Computed values

At the r2SCAN+rVV10 level, BaGe$_4$O$_9$ (P321, #150) (biaxially strained by +0.8% in the (11-20) plane) shows an energy relative to the unstrained cell of 0.931 meV/atom and a mean in-plane stress, positive in tension of 1.411 GPa.

At the MACE-MPA-0 (machine-learned potential) level, BaCaAsH (P6$_3$mc, #186) (cell parameters taken from BaCaPH) shows a shear modulus (Hill average) of 20.03 GPa, a Young's modulus (Hill average) of 52.06 GPa, an elastic constant C11 of 75.04 GPa, an elastic constant C12 of 38.24 GPa, an elastic constant C13 of 32.16 GPa and an elastic constant C33 of 47.67 GPa.

According to PBEsol, ZnAl3AsSe4 (P1) has an electron effective mass of 0.16 m_e.

According to PBEsol, Li$_2$CdSn (Fm-3m, #225) has a density of states within about 0.2 eV of the Fermi level of 0.327 states/eV per atom, a mean Fermi velocity of 9.501 10⁵ m/s, a shear modulus (Hill average) of 19.95 GPa, a Young's modulus (Hill average) of 51.48 GPa, an elastic constant C11 of 48.12 GPa and an elastic constant C12 of 37.17 GPa.